At the PET-MAD-S 1.6 (machine-learned potential) level, In2AlGaSn8P4 [P-6m2] (remark: doubtful: the cell and its end members may not have kept one structure) shows a mixing enthalpy with respect to P-6m2 InAlSn4P2 and P-6m2 InGaSn4P2 of 0.138 meV/atom.